DFT results

Si$_{2}$N$_{2}$O, nitrogen recoil atom, sinoite-type, a > b > c, coordinated by 3 Si, 200-atom cell, T = 0 K, initial velocity along [-0.17 1 -0.64], 54° from a bond vector toward a neighbor, aimed to miss the Si atom 1.0 Å ahead by 1.4 Å, one run at a recoil energy of 17.2 eV | RPBE on r2SCAN geometries (remark: not checked against measurements) | excess potential energy ΔE$_{pot}$ over the pristine lattice at the trajectory's highest-energy snapshot 13.42 eV
InGaAs2, recoiling As atom, CuAu-ordered zinc blende structure, bonded to 2 Ga and 2 In, 144-atom cell at 0 K, kicked along [0.53 -1 -0.79], 57° from pointing at a bonded neighbour, on a line that passes 1.5 Å from the In atom 4.7 Å ahead, one trajectory after a recoil of 11.9 eV | RPBE on r2SCAN geometries (remark: not checked against measurements) | excess potential energy ΔE$_{pot}$ over the pristine lattice at the trajectory's highest-energy snapshot 8.68 eV
InGaZnO4, recoiling O atom, layered, Ga/Zn-ordered structure, axes b < a < c, bonded to 2 Ga and 2 Zn, 182-atom cell at 0 K, kicked along [-0.03 -1 -0.16], 44° from pointing at a bonded neighbour, on a line that passes 0.7 Å from the Ga atom 3.9 Å ahead, one trajectory after a recoil of 17.2 eV | r2SCAN molecular dynamics (remark: may be off, as a trajectory didn't conserve energy well; may depend on the k-points and the cell's size) | potential energy increase ΔU with respect to the ideal lattice after 3.12 fs 1.37 eV | potential energy increase ΔU with respect to the ideal lattice after 3.91 fs 2.12 eV | potential energy increase ΔU with respect to the ideal lattice after 5.5 fs 3.92 eV | potential energy increase ΔU with respect to the ideal lattice after 8.9 fs 6.32 eV | potential energy increase ΔU with respect to the ideal lattice after 12.78 fs 6.81 eV | potential energy increase ΔU with respect to the ideal lattice after 19.33 fs 8.46 eV
AlAs (space group F$\bar{4}$3m), aluminum recoil atom, 144-atom simulation box at 0 K, individual trajectory at recoil energy 10.9 eV, 4 bonded As neighbours, impulse along [-1 1 0.2] at 43° to the direction towards one of them, Al atom 4.0 Å forward along the recoil axis and 0.6 Å off it | HSE06 on r2SCAN geometries (remark: not checked against measurements) | excess potential energy ΔE$_{pot}$ over the pristine lattice at the trajectory's highest-energy snapshot 9.59 eV
GaN (space group P63mc), recoiling Ga atom, wurtzite structure, bonded to 4 N, 192-atom cell at 0 K, kicked about 3° off [0001], 3° from pointing at a bonded neighbour, on a line that passes 0.1 Å from the N atom 1.9 Å ahead, one trajectory after a recoil of 42.8 eV | r2SCAN molecular dynamics | potential energy increase ΔU with respect to the ideal lattice after 5.17 fs 5.29 eV | potential energy increase ΔU with respect to the ideal lattice after 8.34 fs 10.57 eV | potential energy increase ΔU with respect to the ideal lattice after 11.91 fs 9.17 eV | potential energy increase ΔU with respect to the ideal lattice after 17.6 fs 16.49 eV | potential energy increase ΔU with respect to the ideal lattice after 25.89 fs 21.17 eV | potential energy increase ΔU with respect to the ideal lattice after 38.15 fs 20.33 eV
BN, boron recoil atom, hexagonal BN structure, bonded to 3 N, 192-atom cell at 0 K, at r2SCAN+rVV10's lattice, kicked about 3° off [0001], 88° from pointing at a bonded neighbour, on a line that passes 0.2 Å from the N atom 3.2 Å ahead, one trajectory after a recoil of 39.1 eV | PBEsol on r2SCAN geometries (remark: not checked against measurements) | excess potential energy ΔE$_{pot}$ over the pristine lattice at the trajectory's highest-energy snapshot 28.60 eV